Computed values

crystal  symmetry  system  theory  remark  result
tetragonal Hf₃Rh₂Cu  P4/mmm, no. 123  -  SevenNet-l3i5 (machine-learned potential)  doubtful: it relaxed to a cell whose proportions differ from the given one's by over 8%  wavenumber of the lowest-lying optical phonon at the Brillouin zone centre (negative if imaginary) 42.22 cm-1
orthorhombic AuF₂  Cmce, no. 64  uniaxial ε_[001] = +2%, ε⊥ = 0  HSE06+D3(BJ)  -  wavenumber of the lowest-lying optical phonon at the Brillouin zone centre (negative if imaginary) -383.8 cm-1
tetragonal CuAlI₄  I4̄, no. 82  -  PET-OMat-S+D3(BJ) (machine-learned potential)  -  wavenumber of the lowest-lying optical phonon at the Brillouin zone centre (negative if imaginary) 47.29 cm-1; average lattice thermal conductivity at room temperature 0.825 W/mK; basal-plane (⊥ c) lattice thermal conductivity at room temperature 0.703 W/mK; c-axis lattice thermal conductivity at room temperature 1.070 W/mK; isotopically pure lattice thermal conductivity κ_pure at room temperature, averaged over x, y and z 0.825 W/mK
orthorhombic LaRhPt  Imma, no. 74  -  MACE-MPA-0 (machine-learned potential)  -  wavenumber of the lowest-lying optical phonon at the Brillouin zone centre (negative if imaginary) 61.24 cm-1
cubic Pt₃Ge  Pm3̄m, no. 221  in the Ni₃Ge lattice  HSE06  -  wavenumber of the lowest-lying optical phonon at the Brillouin zone centre (negative if imaginary) 183.8 cm-1
rhombohedral ordered Sr₀.₅Ca₀.₅S₀.₅Se₀.₅  R3m, no. 160  -  r2SCAN+D3(BJ)-ATM  -  wavenumber of the lowest-lying optical phonon at the Brillouin zone centre (negative if imaginary) 123.6 cm-1; mean electronic dielectric constant ε∞ 4.706; mean long-wavelength refractive index 2.169; linear birefringence (e-ray index minus o-ray index) -0.001
magnesiocoulsonite (MgV₂O₄)  -  uniaxial ε_[001] = +1.6%, ε⊥ = 0  r2SCAN  not the ground state; doubtful: the result may have an error that comes from the set-up or the analysis  wavenumber of the lowest-lying optical phonon at the Brillouin zone centre (negative if imaginary) -1396 cm-1
CsBa2O6At  R-3  -  r2SCAN  -  wavenumber of the lowest-lying optical phonon at the Brillouin zone centre (negative if imaginary) 68.95 cm-1; mean electronic dielectric constant ε∞ 3.542; mean long-wavelength refractive index 1.882; linear birefringence (e-ray index minus o-ray index) 0.001